{"formula": "an uncharged 180° domain wall in an SnS-type monolayer of GeSe", "case": "at +4% strain along the armchair axis with the other axis held, started on a row with an upper metal, two walls per 10 cells", "xc": "r2SCAN+rVV10", "remark": "not checked against measurements; the wall may be at a saddle, and functionals differ widely", "wall energy (negative if stripes are preferred) [meV/Å]": 201.68, "wall width (from the steepest gradient between rows) [Å]": 4.2, "peak polar displacement between the walls as a share of the uniform layer's": 1.08}
{"formula": "uncharged 180-degree domain wall in monolayer PbSnSe2 with the SnS structure (Pb and Se below, Sn and Se above)", "case": "started between two rows, two walls per 6 cells", "xc": "r2SCAN+rVV10", "remark": "not checked against measurements; the wall may be at a saddle, and functionals differ widely", "wall energy (negative if stripes are preferred) [meV/Å]": 13.81, "peak polar displacement between the walls as a share of the uniform layer's": 0.70}